Computed values

When an O atom (bonded to 2 In, 1 Ga and 1 Zn; to 1 In, 1 Ga and 1 Zn without the defect; 2.71 Å from the defect) at an O vacancy (charge +2; the missing O was bonded to 1 In and 2 Ga; nearest metals Ga at 1.7 Å, In at 2.3 Å, Ga at 2.9 Å, Ga at 3.0 Å and In at 3.5 Å) in amorphous In-Ga-Zn oxide (In:Ga:Zn = 3:2:1) is calculated with LAK on r2SCAN geometries (remark: such values missed their lab check; a learned potential made the glass; the sign means little, as η is near 1), the C_Q(¹⁷O) is -4.27 MHz.
When the gas-phase dissociation Nb(tBu)Cl4⁺ (in loosely held pieces) → NbCl4⁺ + tBu is calculated with ωB97M-V//ωB97X-D3(BJ) (remark: not checked against measurements), the ΔE of dissociation at 0 K is 1.69 eV.
We ran r2SCAN+rVV10 on rock-salt Al0.67Sc0.33N co-doped with 8.33 at.% Ca and 8.33 at.% Si (cation basis) (stress-free, one quasi-random Al24Sc16Si4Ca4N48 cell) and found that its effective coordination of Al atoms is 5.5, its d_mean(Al), bond length is 2.058 Å, its effective coordination of Sc atoms is 5.7, its d_mean(Sc), bond length is 2.183 Å, its effective coordination of Ca atoms is 5.7 and its d_mean(Ca), bond length is 2.289 Å.
When a neutral Al atom on Si's site in 2×1-reconstructed, hydrogen-passivated silicon (001) surface under −3.0% epitaxial strain (2.22 nm² cell) is calculated with HSE06-D3(BJ)//r2SCAN+rVV10 (remark: its electronic state is in doubt; its k-points omit Γ, so the gap may be too wide), the calculated gap of the thin slab with its surface states (with Al in the ninth atomic layer) is 0.19 eV, the highest occupied level of the slab (with Al in the ninth atomic layer, relative to vacuum) is -5.01 eV and the lowest unoccupied level of the slab (with Al in the ninth atomic layer, relative to vacuum) is -4.82 eV.
We ran harmonic transition-state theory on r2SCAN+rVV10//rev-vdW-DF2 on the splitting of H2* into 2 H* on Si-terminated tetragonal WSi2(112) with Cl precoverage of 9.6 per nm² (1.24 nm² cell) (remark: the same calculation in rev-vdW-DF2 missed its lab check on clean surfaces' barriers; a stray imaginary mode, so a lower structure may lie near; the surface itself rearranges; the layer rearranges into a lower form than its reference; the barrier may be far too high, as the path may not begin at the reactant's lowest pose; the saddle has no imaginary mode on a rigid slab; counts from the reactant's rearranged layer; the search may have missed a lower arrangement of the layer; may include a further rebuilding of the surface; DFT didn't follow the whole path) and found that its log10 of the rate constant of the forward reaction in s⁻¹ at 200 °C is 3.3, its log10 of the rate constant of the forward reaction in s⁻¹ at 300 °C is 4.3 and its log10 of the rate constant of the forward reaction in s⁻¹ at 400 °C is 5.1.
We ran r2SCAN+rVV10 on GaN:Be,Zr (25 and 25 cat%, respectively), layered hexagonal structure with the layers fixed flat (stress-free, one quasi-random Ga24Be12Zr12N48 cell) (remark: the same calculation in HSE06 missed its lab check) and found that its calculated E_gap (counting any defect levels) is 1.25 eV.
When an antiparallel bilayer of H-WTe2 in AbA BaB stacking (sites lettered from the bottom, anions in capitals) is calculated with optB86b-vdW (remark: not checked against measurements), the calculated E_gap is 1.02 eV.
When SiH3(NMe2) adsorbed on diamond(111), with one H on each top C atom (coverage 1.14 per nm², intact) is calculated with HSE06-D3//r2SCAN+rVV10 (remark: not checked against measurements), the adsorption energy (negative if bound) is -0.44 eV.
When Mg and Hf co-doped wurtzite GaN (16.7% and 16.7% of cation sites, respectively) ((0001) film at 0% biaxial strain, one quasi-random Ga32Mg8Hf8N48 cell) is calculated with HSE06 on r2SCAN+rVV10 geometries (remark: this method missed its lab check), the calculated E_gap (counting any defect levels) is 2.90 eV.
We ran PBE0-D3(BJ) on r2SCAN+rVV10 geometries on the reaction Y-O + HBr → Y-Br + H-O of one molecule with one Y-O bond in amorphous Y2O3 (at one 2.21 Å bond picked as typical, with the attacked Y bonded to 6 O, and the leaving O to 4 Y at angles of 100°, 104° and 123° to the bond) (remark: the same calculation in r2SCAN+rVV10 missed its lab check on reaction energies; a learned potential made the glass; other bonds change too; the search is unsure in glasses with a metal; the molecule falls apart with no barrier; the attacked bond doesn't fully break) and found that its Δ_rE relative to the infinitely separated molecule and glass, negative if exoergic is -0.78 eV.
When the aqueous cleavage of the Ge-O bond of Ge(OH)3-OGe(OH)3 (a cluster model of GeO2) by H3PO4 (no further explicit waters, etchant at 1 mol/L, associative path) is calculated with ωB97M-V/SMD//B3LYP-D4 (remark: this method missed its lab check; the change with temperature is unreliable), the Gibbs free energy of activation ΔG‡ at 80 °C for the greatest climb from the reactants or any previously reached minimum is 36.4 kJ mol⁻¹, the log10 of the pseudo-first-order Eyring rate constant per bond in s⁻¹ at 80 °C and 1 mol/L etchant is 7.5, the Gibbs free energy of activation ΔG‡ at 160 °C for the greatest climb from the reactants or any previously reached minimum is 51.9 kJ mol⁻¹ and the log10 of the pseudo-first-order Eyring rate constant per bond in s⁻¹ at 160 °C and 1 mol/L etchant is 6.7.
We ran rev-vdW-DF2//r2SCAN+rVV10 on the etch step (*N)2(*NH)SiCl + H2O(g) → (*N)2(*NH)Si(OH) + HCl(g) (H2O replacing Cl) on β-Si3N4(0001) with 6.0 NH2 and 6.0 NH per nm² (1.50 nm² cell) (remark: r2SCAN+rVV10 missed its lab check on barriers; the saddle may be that of another motion) and found that its activation energy from the adsorbed state is 1.53 eV, its transition-state energy minus the sum of the isolated reactant energies is 1.12 eV and its reverse activation energy relative to the adsorbed products is 1.29 eV.